Computed values

formula	case	functional	remark	result
CoCl2* → CoCl* + Cl* on Si-terminated CoSi2(111) with 9.0 Cl nm⁻² preadsorbed	surface cell area 1.12 nm²	harmonic transition-state theory on RPBE//rev-vdW-DF2	the surface itself rearranges; the layer rearranges into a higher form than its reference, and a lower one may exist; the saddle has no imaginary mode on a rigid slab; may include a further rebuilding of the surface; the saddle is mainly another motion than the bond's breaking	300 °C reverse rate constant per site at unit coverages, log10(k/s⁻¹) 5.7
the reaction H2* → 2 H* on Ni/Si-terminated NiSi(111) precovered with 6.9 Cl per nm²	1.16 nm² cell	harmonic transition-state theory on optB88-vdW//rev-vdW-DF2	the same calculation in rev-vdW-DF2 missed its lab check on clean surfaces' barriers; the layer rearranges into a higher form than its reference, and a lower one may exist; DFT didn't follow the whole path	300 °C reverse rate constant per site at unit coverages, log10(k/s⁻¹) 9.1
reaction CH4* → CH3* + H* on Ru/Si-terminated CsCl-type RuSi(110) precovered with 8.2 CH3 per nm²	surface cell area 0.97 nm²	harmonic transition-state theory on rev-vdW-DF2	this method missed its lab check on clean surfaces' barriers; the surface itself rearranges; the layer rearranges into a higher form than its reference, and a lower one may exist; the barrier may be too high, as the path starts above the reactants' lowest state	300 °C reverse rate constant per site at unit coverages, log10(k/s⁻¹) 9.5
HCHO* → HCO* + H* on Rh(111) precovered with 11.9 F/nm²	surface cell area 1.01 nm²	harmonic transition-state theory on r²SCAN+rVV10//rev-vdW-DF2	the same calculation in rev-vdW-DF2 missed its lab check on clean surfaces' barriers; an adsorbed state may be short-lived; the barrier may be too high, as the path starts above the reactants' lowest state; only an estimate, as no saddle converged; the slab's lower magnetic state isn't used	300 °C reverse rate constant per site at unit coverages, log10(k/s⁻¹) 11.8
Al(C2H5)2I* → Al(C2H5)I* + C2H5* on the Al/Cu-terminated θ-CuAl2(101) surface	-	harmonic transition-state theory on optB88-vdW//rev-vdW-DF2	the same calculation in rev-vdW-DF2 missed its lab check on barriers; the barrier may be far too high, as the path may not begin at the reactant's lowest pose; no saddle was found on the path	300 °C reverse rate constant per site at unit coverages, log10(k/s⁻¹) 9.5; log10 of the reactive sticking coefficient at 300 °C 0.0
surface reaction NO(ads) → N(ads) + O(ads) on Si/Ti-terminated Ti5Si3(0001)	-	harmonic transition-state theory on rev-vdW-DF2	this method missed its lab check on barriers; the program warned about an electronic state; an adsorbed atom has sunk below the surface	300 °C reverse rate constant per site at unit coverages, log10(k/s⁻¹) -45.1
reaction Si2H6* → 2 SiH3* on Co/Si-terminated CoSi(100) precovered with 3.4 CH2CHCH2 per nm²	surface cell area 1.17 nm²	harmonic transition-state theory on optB88-vdW//rev-vdW-DF2	the same calculation in rev-vdW-DF2 missed its lab check on clean surfaces' barriers; the layer rearranges into a higher form than its reference, and a lower one may exist; only an estimate, as no saddle converged	300 °C reverse rate constant per site at unit coverages, log10(k/s⁻¹) 4.5; log10(s_r) at 300 °C, with s_r the reactive sticking coefficient without blocking by the layer -1.1
Ni–ligand bond scission in Ni(CH3N(CH3)CH2C(CH3)O)* forming Ni* and CH3N(CH3)CH2C(CH3)O* on Ni2Al3(10-11) with Al termination	-	harmonic transition-state theory on r²SCAN+rVV10//rev-vdW-DF2	the same calculation in rev-vdW-DF2 missed its lab check on barriers; the saddle has no imaginary mode on a rigid slab; a lower minimum than the products' lies just after the saddle; an earlier saddle may be higher	300 °C reverse rate constant per site at unit coverages, log10(k/s⁻¹) 3.8
reaction Al(CH3)3* → Al(CH3)2* + CH3* on Al-terminated γ-TiAl(110) precovered with 3.7 CH3CH(CH3)O per nm²	surface cell area 1.37 nm²	harmonic transition-state theory on rev-vdW-DF2	this method missed its lab check on clean surfaces' barriers; the layer rearranges into a higher form than its reference, and a lower one may exist; the search may have missed a lower arrangement of the layer; the barrier may be far too high, as the top wasn't joined to the reactant; no saddle, as the path falls straight to the products	300 °C reverse rate constant per site at unit coverages, log10(k/s⁻¹) -0.7; log10(s_r) at 300 °C, with s_r the reactive sticking coefficient without blocking by the layer -8.7
elementary reaction Ta(NH)I3* + H* → Ta(NH)I2* + HI* on ε-TaN(10-11) with N termination	-	harmonic transition-state theory on optB88-vdW//rev-vdW-DF2	the same calculation in rev-vdW-DF2 missed its lab check on barriers; the barrier may be far too high, as the path may not begin at the reactant's lowest pose	300 °C reverse rate constant per site at unit coverages, log10(k/s⁻¹) -3.9
surface reaction BHBr2_ads → BBr2_ads + H_ads on single-crystal W(110)	-	harmonic transition-state theory on RPBE//rev-vdW-DF2	-	300 °C reverse rate constant per site at unit coverages, log10(k/s⁻¹) 8.8
the reaction Ir(CH2CHCH2)3* → Ir(CH2CHCH2)2* + CH2CHCH2* on Ir(111) precovered with 3.7 CH3C per nm²	1.61 nm² cell	harmonic transition-state theory on RPBE//rev-vdW-DF2	-	300 °C reverse rate constant per site at unit coverages, log10(k/s⁻¹) -12.7; log10(s_r) at 300 °C, with s_r the reactive sticking coefficient without blocking by the layer -25.3
reaction Ir(C2H4)2(Cp)* → Ir(cyclo[CCHCHCHCH])(C2H4)2* + H* on Al/Ir-terminated IrAl(110)	-	harmonic transition-state theory on optB88-vdW//rev-vdW-DF2	the same calculation in rev-vdW-DF2 missed its lab check on barriers; an adsorbate's ring lies on the surface, and has nearly left its metal	300 °C reverse rate constant per site at unit coverages, log10(k/s⁻¹) -3.5
formation of RuCl(CO)3* and CH3C(CH2)CH3* from Ru(CH3C(CH2)CH3)Cl(CO)3* on RuAl(110) terminated by both Al and Ru atoms	-	harmonic transition-state theory on r²SCAN+rVV10//rev-vdW-DF2	the same calculation in rev-vdW-DF2 missed its lab check on barriers; the barrier may be far too high, as the path may not begin at the reactant's lowest pose; the slab's lower magnetic state isn't used	300 °C reverse rate constant per site at unit coverages, log10(k/s⁻¹) -1.5
reaction NH3* + Br* → NH2* + HBr* on Sc/Si-terminated ScSi(010) (axes c < a < b)	-	harmonic transition-state theory on RPBE//rev-vdW-DF2	-	300 °C reverse rate constant per site at unit coverages, log10(k/s⁻¹) 7.5
dissociation step Si2H6(ad) → 2 SiH3(ad) on Ru(0001) initially covered with 1.9 × 10¹⁴ acac per cm²	1.59 nm² cell, acac: acetylacetonate	harmonic transition-state theory on RPBE//rev-vdW-DF2	a bond is so stretched that an adsorbate may be little more than its pieces; the barrier may be too high, as the path starts above the reactants' lowest state; an earlier saddle may be higher	300 °C reverse rate constant per site at unit coverages, log10(k/s⁻¹) 5.1
the reaction SiH3CH3* → CH3* + SiH3* on Si-terminated C54-TiSi2(111) precovered with 17.6 Ti per nm²	1.36 nm² cell	harmonic transition-state theory on rev-vdW-DF2	this method missed its lab check on clean surfaces' barriers; the program warned about an electronic state; an adsorbed state may be short-lived; the barrier may be far too high, as the path may not begin at the reactant's lowest pose; the path may rise further; only an estimate, as no saddle converged; further bonds break past the saddle	300 °C reverse rate constant per site at unit coverages, log10(k/s⁻¹) -6.9
elementary step MoOCl4* → MoCl4* + O* on CO-covered Mo(110) with 10.7 preadsorbed CO per nm²	surface cell area 1.12 nm²	harmonic transition-state theory on r²SCAN+rVV10//rev-vdW-DF2	the same calculation in rev-vdW-DF2 missed its lab check on clean surfaces' barriers; it may split as it lands; a ligand has nearly left the adsorbed molecule; the layer rearranges into a higher form than its reference, and a lower one may exist; only an estimate, as no saddle converged	300 °C reverse rate constant per site at unit coverages, log10(k/s⁻¹) -2.0
hexagonal MoSi2(10-11) surface reaction SiH4(ad) + Br(ad) → SiH3(ad) + HBr(ad) (Si termination)	-	harmonic transition-state theory on optB88-vdW//rev-vdW-DF2	the same calculation in rev-vdW-DF2 missed its lab check on barriers	300 °C reverse rate constant per site at unit coverages, log10(k/s⁻¹) 3.7
Cl loss from adsorbed Al(CH3)2Cl to give Al(CH3)2* and Cl* on the Al/Ni termination of NiAl(110) after preadsorption of 7.5 CH3/nm²	surface cell area 0.94 nm²	harmonic transition-state theory on optB88-vdW//rev-vdW-DF2	the same calculation in rev-vdW-DF2 missed its lab check on clean surfaces' barriers; the layer rearranges into a higher form than its reference, and a lower one may exist; an adsorbed state may be short-lived; the layer has a lower arrangement that the search missed; the barrier may be far too high, as the path may not begin at the reactant's lowest pose	300 °C reverse rate constant per site at unit coverages, log10(k/s⁻¹) 3.8
the reaction SiCl2F2* → SiCl2F* + F* on Si-terminated ZrSi2(021) (axes c < a < b)	-	harmonic transition-state theory on RPBE//rev-vdW-DF2	DFT didn't follow the whole path	300 °C reverse rate constant per site at unit coverages, log10(k/s⁻¹) -0.4; log10 of the reactive sticking coefficient at 300 °C -14.4
TaF* → Ta* + F* on Si-terminated TaSi2(10-12) with 3.9 Cl/nm² precoverage	surface cell area 1.53 nm²	harmonic transition-state theory on RPBE//rev-vdW-DF2	an adsorbed state may be short-lived	300 °C reverse rate constant per site at unit coverages, log10(k/s⁻¹) 11.8
reaction Al(CH3)3I* + Cu* → Al(CH3)2I* + Cu(CH3)* on Cu(111)	-	harmonic transition-state theory on rev-vdW-DF2	this method missed its lab check on barriers; the path may rise further; only an estimate, as no saddle converged	300 °C reverse rate constant per site at unit coverages, log10(k/s⁻¹) 2.5
reaction NH* → H* + N* on Al/Co-terminated CoAl(110) precovered with 6.6 Al(CH3) per nm²	surface cell area 0.91 nm²	harmonic transition-state theory on RPBE//rev-vdW-DF2	the barrier may be too high, as the path starts above the reactants' lowest state; the layer rearranges into a higher form than its reference, and a lower one may exist	300 °C reverse rate constant per site at unit coverages, log10(k/s⁻¹) -1.1
reaction of adsorbed Co(tmeda)Cl2 with adsorbed B to give adsorbed Co(tmeda)Cl and adsorbed BCl on Co(0001)	tmeda: tetramethylethylenediamine	harmonic transition-state theory on optB88-vdW//rev-vdW-DF2	the same calculation in rev-vdW-DF2 missed its lab check on barriers; a pose with a barely broken bond is lower; the path may not begin at the reactant's pose; only an estimate, as no saddle converged; further bonds break past the saddle	300 °C reverse rate constant per site at unit coverages, log10(k/s⁻¹) 1.3